First-principles data

formula; symmetry; system; theory; remark; formation enthalpy [eV]
Sc2NbB6; P6/mmm, hexagonal; neutral antisite Nb on the Sc sublattice, 27-atom cell, chemical potentials of the pure elements; HSE06 hybrid DFT; doubtful: it includes the strain energy of another functional's geometry; -0.19
MgScRh4; F-43m, cubic; neutral vacant Mg site, 24-atom cell, chemical potentials of the pure elements; r2SCAN meta-GGA; doubtful: it includes the strain energy of another functional's geometry; 2.77
CuCo2O4; Fd-3m; neutral F interstitial, 28-atom cell, from the pure elements; N12; doubtful: it includes the strain energy of another functional's geometry; 0.52
NaTaN2; I-42d, tetragonal; neutral vacant N site, 32-atom cell, chemical potentials of the pure elements; MACE-MPA-0 (machine-learned potential); -; 3.30
RbNaAgSb; P21/m; neutral Ag-on-Sb antisite, 32-atom cell, from the pure elements; PBEsol+D3; doubtful: it includes the strain energy of another functional's geometry; 2.91
WTiC2; Pmm2, orthorhombic; neutral vacant C site (next to 4 Ti and 2 W), 32-atom cell, chemical potentials of the pure elements; BEEF-vdW; doubtful: it includes the strain energy of another functional's geometry; 0.36
Hf2Zr2TiS10; Cm, monoclinic; neutral antisite Ti on the Zr sublattice (site 2 of 2), 30-atom cell, chemical potentials of the pure elements; SevenNet-0+D3(BJ) (machine-learned potential); -; 0.68
Hg2Zn2SeTe3; P3m1; neutral Hg vacancy (next to 1 Se and 3 Te), 32-atom cell, from the pure elements; GGA-PBEsol; doubtful; 1.06
Nb2Co2GaBi; I-42d, tetragonal; neutral vacant Co site, 24-atom cell, chemical potentials of the pure elements; GGA-PBEsol; -; 2.57
Sr2PbGe2; Cmmm, orthorhombic; neutral antisite Ge on the Pb sublattice, 30-atom cell, chemical potentials of the pure elements; GGA-PBEsol; -; 0.47
MgAc2O4; I4/mmm; neutral Mg vacancy, 35-atom cell, from the pure elements; DFT-LDA; doubtful: it includes the strain energy of another functional's geometry; 8.56
CaMo6Te6; P-6, hexagonal; neutral vacant Te site (site 2 of 2), 26-atom cell, chemical potentials of the pure elements; PET-OMat-S (machine-learned potential); -; 2.52